1. a free-standing (001) film of 6 cation layers cut from polar orthorhombic (Pca21) Hf0.5Zr0.5O2, polar axis c, Hf and Zr in alternate planes, 1×2 cell, with 3 × (OH⁻ added on the positive face and H⁺ added on the negative face) per 53 Å² cell: LDA on r²SCAN+rVV10 geometries (remark: not checked against measurements; includes the effect of the field from its faces' net charge) slab energy in excess of the bulk crystal and free H₂O at 0 K, divided by the total area of both surfaces 0.812 J/m², formation energy relative to monoclinic P21/c bulk and gas-phase H₂O at 0 K 267.2 meV per cation
2. Pca2_1 ZrO₂ (001) slab in vacuum (2 cation layers), polar axis c, bare, faces named by its polarization as cut: r²SCAN on r²SCAN+rVV10 geometries (remark: not checked against measurements; the film left that phase as it relaxed, and what it became depends on the search) surface excess energy per unit area relative to the parent crystal, averaged over both sides 1.319 J/m², ΔE vs. bulk monoclinic (P21/c) 1148.5 meV per cation, vacuum level on the side the polarization points toward minus that on the opposite side 0.00 eV
3. free-standing (110)-oriented film of polar orthorhombic HfO₂ (Pmn21, 5 cation layers thick), indexed on a 3.4 × 5.1 × 3.8 Å cell, in-plane lattice relaxed, with areas as cut, bare: one-shot HSE06 on r²SCAN+rVV10 orbitals and geometries (remark: not checked against measurements; the film left that phase as it relaxed, and what it became depends on the search) surface excess energy per unit area relative to the parent crystal, averaged over both sides 1.064 J/m², ΔE vs. bulk monoclinic (P21/c) 446.0 meV per cation